Simulation summary

[rev-vdW-DF2] α-cristobalite SiO₂(101) slab bearing 4.9 single silanols (≡Si-OH) per square nanometer of surface, band of the Si-O stretch of OH bonded to Si (mixed with the motion of the slab's own bonds; 2 modes per cell) at the reacting site after the step O-H* + BCl3 → O-BCl2* + HCl, 1.6 nm² cell (remark: such values missed their lab check in r2SCAN+rVV10; the product may have lower forms): intensity-weighted mean harmonic frequency = 944 cm-1
[PBEsol at r²SCAN's lattice] gallium nitride (GaN), P-Be pair (P_N–Be_Ga), charge +1, C1 symmetry, local vibrational mode: the highest of 8: harmonic wavenumber = 835 cm-1
[PBEsol] β-Si₃N₄(0001) with NH₂ and NH coverages of 6.0 and 6.0 nm⁻², band of the antisymmetric Hf-N stretch of NH2 bonded to Hf (2 modes per cell) at the reacting site before the step N-H* + N-Hf(NH2)3* → (N)2Hf(NH2)2* + NH3 (earlier: HfCl4 binds at N-H and loses Cl as HCl, then NH3 replaces the grafted group's Cl with NH2, releasing HCl (three times)), 1.5 nm² cell (remark: such values missed their lab check in r2SCAN+rVV10; less sure, as it couples to atoms that were held): intensity-weighted mean harmonic frequency = 511 cm-1
[r²SCAN+rVV10] OH-functionalized Si(111) surface with one group bonded to each top-layer Si, band of the O-H stretch of OH bonded to Si (one mode per cell) at the reacting site after the step O-H* + MoO2Cl2 → O-MoO2Cl* + HCl, 1.2 nm² cell (remark: an idealized termination; the product may have lower forms): harmonic wavenumber = 3753 cm-1, anharmonic vibrational frequency in the Morse approximation = 3563 cm-1, harmonic frequency with H replaced by D = 2732 cm-1
[RPBE at r²SCAN's lattice] hafnium oxide (HfO₂) (Pca2₁, #29), Sc-N pair (Sc_Hf–N_O), charge 0, at a 3-fold site of O, C1 symmetry, local vibrational mode: the only one, mainly a stretch of O-N (remark: its lab check passed, but had no case like this; may lie within the host's longitudinal optical band): harmonic wavenumber = 784 cm-1